First-principles data

Formula	System	Method	Remark	A_iso(¹H) [MHz]	Weakest principal hyperfine coupling to the hydrogen-1 nucleus [MHz]	¹H HFCC (intermediate-magnitude principal component) [MHz]	Strongest principal hyperfine coupling to the hydrogen-1 nucleus [MHz]
amorphous In-Ga-Zn oxide (In:Ga:Zn = 4:1:1)	H atom (neighbours Ga at 1.72 Å (which has 2 O), In at 2.07 Å (5 O), In at 2.34 Å (5 O); nearest O at 2.58 and 2.86 Å) at an O vacancy holding one H (charge 0; as H on metal; the missing O was bonded to 3 In; nearest metals Ga at 2.0 Å, In at 2.3 Å, In at 2.3 Å, In at 2.6 Å and In at 3.7 Å)	HSE06 on r2SCAN geometries	not checked against measurements; a learned potential made the glass; the structure isn't a minimum in HSE06; it may ionize in a larger cell; this form is never the stable one in HSE06	91	86.0	87.0	101
indium zinc oxide (amorphous, 1 In per 2 Zn)	H atom (neighbours Zn at 1.65 Å (which has 4 O), In at 1.85 Å (4 O); nearest O at 2.57 and 2.69 Å) at an O vacancy with one H 2.4 Å away (charge 0; as H on metal; the missing O was bonded to 2 In and 1 Zn; the metals nearest to the vacant site are In at 1.8 Å, Zn at 1.8 Å, In at 2.4 Å, In at 3.1 Å and Zn at 3.7 Å)	LAK on r2SCAN geometries	not checked against measurements; a learned potential made the glass; this form is never the stable one in HSE06	18.6	16.8	17.0	21.8
non-crystalline In–Ga–Zn oxide with [In]:[Ga]:[Zn] = 3:1:1	H atom (neighbours Zn at 1.62 Å (which has 3 O), In at 2.00 Å (5 O); nearest O at 2.62 and 2.86 Å) at an O vacancy holding one H (charge 0; as H on metal; the missing O was bonded to 2 In and 2 Zn; nearest metals Zn at 1.8 Å, In at 2.1 Å, Zn at 2.5 Å, In at 2.5 Å and Zn at 3.7 Å)	HSE06 on r2SCAN geometries	not checked against measurements; a learned potential made the glass; it may ionize in a larger cell; this form is never the stable one in HSE06	20.3	17.9	18.2	24.7
indium zinc oxide (amorphous, 5 In per 1 Zn)	H atom (neighbours In at 1.91 Å (which has 4 O), In at 1.96 Å (5 O); nearest O at 2.62 and 2.71 Å) at an O vacancy holding one H (charge 0; as H on metal; the missing O was bonded to 4 In; nearest metals In at 1.8 Å, In at 2.4 Å, In at 2.7 Å, In at 2.7 Å and Zn at 3.4 Å)	HSE06 on r2SCAN geometries	not checked against measurements; a learned potential made the glass; it may ionize in a larger cell; this form is never the stable one in HSE06	55.9	53.3	53.5	60.9
glassy Ga2O3	H atom (neighbours Ga at 1.54 Å (which has 3 O), Ga at 1.93 Å (4 O); nearest O at 2.38 and 2.50 Å) at an O vacancy with one H 2.9 Å away (charge 0; as H on metal; the missing O was bonded to 3 Ga; the metals nearest to the vacant site are Ga at 1.4 Å, Ga at 1.8 Å, Ga at 2.6 Å, Ga at 3.4 Å and Ga at 3.5 Å)	HSE06 on r2SCAN geometries	not checked against measurements; a learned potential made the glass; this form is never the stable one in HSE06	2.6	0.9	1.3	5.6
non-crystalline In–Ga–Zn oxide with [In]:[Ga]:[Zn] = 1:2:1	H atom (neighbours Ga at 1.63 Å (which has 3 O), In at 2.29 Å (4 O), In at 2.31 Å (5 O); nearest O at 2.56 and 2.62 Å) at an O vacancy holding one H (charge 0; as H on metal; the missing O was bonded to 2 In and 1 Ga; nearest metals Ga at 2.0 Å, In at 2.1 Å, In at 2.2 Å, In at 3.2 Å and Zn at 3.3 Å)	LAK on r2SCAN geometries	not checked against measurements; a learned potential made the glass; it may ionize in a larger cell; this form is never the stable one in HSE06	35.3	27.0	27.3	51.6
gallium zinc oxide (amorphous, 1 Ga per 2 Zn)	H atom (neighbours Zn at 1.67 Å (which has 3 O), Zn at 1.68 Å (3 O); nearest O at 2.59 and 2.68 Å) at an O vacancy with one H 2.1 Å away (charge 0; as H on metal; the missing O was bonded to 1 Ga and 3 Zn; the metals nearest to the vacant site are Ga at 1.7 Å, Zn at 2.1 Å, Zn at 2.4 Å, Zn at 2.4 Å and Zn at 3.3 Å)	r²SCAN	not checked against measurements; a learned potential made the glass; it may ionize in a larger cell; this form is never the stable one in HSE06	18.3	16.4	16.6	22.0
gallium zinc oxide (amorphous, 1 Ga per 5 Zn)	H atom (neighbours Zn at 1.64 Å (which has 2 O), Zn at 2.25 Å (4 O); nearest O at 2.83 and 2.85 Å) at an O vacancy holding one H (charge 0; as H on metal; the missing O was bonded to 4 Zn; nearest metals Zn at 1.9 Å, Zn at 2.0 Å, Zn at 2.1 Å, Zn at 2.4 Å and Zn at 3.6 Å)	HSE06 on r2SCAN geometries	not checked against measurements; a learned potential made the glass; this form is never the stable one in HSE06	72.4	69.8	70.6	76.8
non-crystalline In–Ga–Zn oxide with [In]:[Ga]:[Zn] = 1:3:6	H atom (neighbours Ga at 1.59 Å (which has 3 O), Ga at 2.09 Å (3 O); nearest O at 2.56 and 2.56 Å) at an O vacancy holding one H (charge 0; as H on metal; the missing O was bonded to 2 Ga and 2 Zn; nearest metals Ga at 1.8 Å, Ga at 2.1 Å, Zn at 2.5 Å, Zn at 2.9 Å and Zn at 2.9 Å)	LAK on r2SCAN geometries	not checked against measurements; a learned potential made the glass; this form is never the stable one in HSE06	22.5	17.4	18.2	32.0
amorphous InGaZnO4 (cooled at 3 K/ps)	H atom (neighbours Zn at 1.52 Å (which has 3 O), Zn at 2.11 Å (4 O); nearest O at 2.14 and 2.54 Å) at an O vacancy with one H 2.8 Å away (charge 0; as H on metal; the missing O was bonded to 1 Ga and 3 Zn; the metals nearest to the vacant site are Zn at 1.9 Å, In at 2.2 Å, Zn at 2.6 Å, Zn at 2.7 Å and Zn at 3.1 Å)	LAK on r2SCAN geometries	not checked against measurements; a learned potential made the glass; it may ionize in a larger cell; this form is never the stable one in HSE06	39.1	37.7	38.3	41.2
amorphous Ga-Zn oxide (Ga:Zn = 5:1)	H atom (neighbours Ga at 1.61 Å (which has 3 O); nearest O at 2.54 and 2.57 Å; H at 1.82 Å) at an O vacancy holding two H (charge +1; as two H on metals; the missing O was bonded to 2 Ga and 1 Zn; nearest metals Ga at 1.8 Å, Ga at 2.2 Å, Zn at 2.3 Å, Ga at 2.9 Å and Ga at 3.2 Å)	r²SCAN	a learned potential made the glass; the structure isn't a minimum in HSE06; this form is never the stable one in HSE06	340	336	339	346
non-crystalline In–Ga–Zn oxide with [In]:[Ga]:[Zn] = 5:1:6	H atom (neighbours Zn at 1.58 Å (which has 3 O), In at 2.00 Å (4 O); nearest O at 2.45 and 2.76 Å) at an O vacancy holding one H (charge 0; as H on metal; the missing O was bonded to 2 In and 2 Zn; nearest metals In at 1.7 Å, In at 2.1 Å, Zn at 2.5 Å, Zn at 2.7 Å and Zn at 2.9 Å)	LAK on r2SCAN geometries	not checked against measurements; a learned potential made the glass; it may ionize in a larger cell; this form is never the stable one in HSE06	63	58.6	59.2	71.1
amorphous In-Ga-Zn oxide (In:Ga:Zn = 2:3:1)	H atom (neighbours Ga at 1.62 Å (which has 3 O), In at 2.17 Å (5 O); nearest O at 2.66 and 2.78 Å) at an O vacancy holding one H (charge 0; as H on metal; the missing O was bonded to 1 In, 2 Ga and 1 Zn; nearest metals Ga at 1.8 Å, Ga at 2.2 Å, In at 2.4 Å, Zn at 2.9 Å and Ga at 3.6 Å)	HSE06 on r2SCAN geometries	not checked against measurements; a learned potential made the glass; it may ionize in a larger cell; this form is never the stable one in HSE06	4.5	3.1	3.2	7.1